Calculated properties

At the rev-vdW-DF2 level, HCOOH adsorbed on Mo(110) precovered with 10.7 F per nm² (1.12 nm² cell) (remark: the layer rearranges into a higher form than its reference, and a lower one may exist; the layer has a lower arrangement that the search missed) shows a shortest bond from adsorbate O to surface Mo of 2.12 Å, a shortest bond from adsorbate C to surface Mo of 2.33 Å, a longest O-C bond length within the adsorbate of 1.46 Å, a C-H bond length within the adsorbate of 1.10 Å and a O-H bond length within the adsorbate of 0.98 Å.
At the r2SCAN+rVV10 level, Hf(OiPr)4 adsorbed on bare β-Mo2N(001) (coverage 0.69 per nm², intact) (remark: the surface is metastable, as it has a lower form) shows a shortest bond from adsorbate O to surface Mo of 2.15 Å, a largest change in Hf-O bond length on adsorption of 0.157 Å, a largest change in C-H bond length on adsorption of 0.016 Å and a largest change in C-O bond length on adsorption of 0.014 Å.